DFT results

compound; space group; theory; electron effective mass m* [m₀]
Zn2HgCd3Te6; P1; PBE+D3; 0.05